Calculated properties

HfSi2C3 in #156 by DFT (LDA) (remark: doubtful: it includes the strain energy of another functional's geometry) => E_f 0.5 eV atom⁻¹
BiScN2 in #12 by revPBE => E_f -0.3 eV atom⁻¹